| formula | symmetry | case | functional | result |
|---|---|---|---|---|
| Rb4HClBr2 | P2/m | uniaxially strained by -3% along [001] | r2SCAN+D4 | energy relative to the unstrained cell 1.495 meV/atom; uniaxial stress, positive in tension -0.419 GPa |
| SiP | P-3m1 | +1% biaxial strain in (0001), no Poisson relaxation | DFT (LDA) | energy relative to the unstrained cell 2.550 meV/atom; mean in-plane stress, positive in tension 2.044 GPa |
| Cs3PS3 | R3m | -1.5% uniaxial strain along [1-100] | DFT-PBEsol | energy relative to the unstrained cell 0.358 meV/atom; uniaxial stress, positive in tension -0.237 GPa |
| MgAl2SnO6 | R3 | +1% (0001) biaxial strain | DFT (LDA) | energy relative to the unstrained cell 2.790 meV/atom; mean in-plane stress, positive in tension 4.641 GPa |
| CsRb2InBr4 | P2/m | +2.4% uniaxial strain along [010] | PET-MAD-S 1.6 (machine-learned potential) | energy relative to the unstrained cell 1.052 meV/atom; uniaxial stress, positive in tension 0.319 GPa |
| B3 MgTe | - | +1.6% (001) biaxial strain | DFT-PBEsol | energy relative to the unstrained cell 1.670 meV/atom; mean in-plane stress, positive in tension 0.499 GPa |
| B4P3Sb | Amm2 | uniaxially strained by -0.75% along [001] | PET-MAD-S 1.6 (machine-learned potential) | energy relative to the unstrained cell 0.595 meV/atom; uniaxial stress, positive in tension -1.881 GPa |
| BaSr2CaTe4 | P2/m | +1% biaxial strain in the (100) plane, other dimensions held | DFT-r2SCAN | energy relative to the unstrained cell 1.858 meV/atom; mean in-plane stress, positive in tension 0.766 GPa |